Calculated properties

With rev-vdW-DF2, we obtain for decomposition of adsorbed Pt(CH3)2(CO) to adsorbed Pt(CH3)2 and adsorbed CO on the Pt(111) surface a Pt-C bond length in the transition state (breaking bond) of 2.80 Å, a magnitude of the imaginary frequency at the transition state in the rigid-slab approximation of 43 cm-1, a net Bader charge of the adsorbate at the transition state of 0.12 e and a ZPVE correction to the forward barrier height of -0.01 eV.